First-principles data

Within r2SCAN+U (on a learned potential's structures, which DFT didn't relax again where its forces were small, with any size correction from that potential's own relaxations), the sodium gadolinium copper oxide NaGdCu6O8 (space group Pm-3) (remark: here with no correction for the supercell's size) is found to have a V_O hopping barrier E_mig for the easiest percolating pathway of 0.74 eV.

the erbium aluminum oxide ErAlO3 (space group Pnma) was studied in r2SCAN (on a learned potential's structures, which DFT didn't relax again where its forces were small, with any size correction from that potential's own relaxations) (remark: here with no correction for the supercell's size), where its V_O hopping barrier E_mig for the easiest percolating pathway equals 0.73 eV.

the strontium ruthenium oxide SrRu2O6 (space group P-31m) was studied in r2SCAN (on a learned potential's structures, which DFT didn't relax again where its forces were small, with any size correction from that potential's own relaxations) (remark: here with no correction for the supercell's size), where its V_O hopping barrier E_mig for the easiest percolating pathway equals 0.92 eV.

the lithium iron oxide Li3FeO3 (space group Pnma) was studied in r2SCAN+U (on a learned potential's structures, which DFT didn't relax again where its forces were small, with any size correction from that potential's own relaxations) (remark: here with no correction for the supercell's size), where its V_O hopping barrier E_mig for the easiest percolating pathway equals 0.83 eV.

Within r2SCAN (on a learned potential's structures, which DFT didn't relax again where its forces were small, with any size correction from that potential's own relaxations), the strontium niobium oxide Sr6NbO8 (space group Fm-3m) (remark: here with no correction for the supercell's size) is found to have a V_O hopping barrier E_mig for the easiest percolating pathway of 2.11 eV.

the strontium vanadium oxide Sr6VO8 (space group Fm-3m) was studied in r2SCAN (on a learned potential's structures, which DFT didn't relax again where its forces were small, with any size correction from that potential's own relaxations), where its V_O hopping barrier E_mig for the easiest percolating pathway equals 0.77 eV.

Within r2SCAN+U+rVV10 (on a learned potential's structures, which DFT didn't relax again where its forces were small, with any size correction from that potential's own relaxations), NiGeO3 (space group R-3) is found to have a V_O hopping barrier E_mig for the easiest percolating pathway of 1.13 eV.